Formula & Symmetry & System & Method & Remark & Smallest-magnitude principal value of the ¹¹⁵In hyperfine tensor [MHz] & Principal ¹¹⁵In hyperfine coupling constant of intermediate magnitude [MHz] & Largest-magnitude principal component of the indium-115 hyperfine interaction [MHz] \\
\hline
bixbyite In2O3 & Ia-3 & Hf on In's site next to a vacancy of In, charge -1, spin 1/2, on the In site with 6 O at a mean 2.18 Å and the In site with 6 O at a mean 2.19 Å, about C1 symmetry, nucleus: In with 6 O at 2.14 to 2.20 Å, 4.5 Å from the atom with the most spin & DFT-HSE06 & this charge is never the stable one; the isotropic part lacks core polarization & -19.4 & -22.6 & -22.9 \\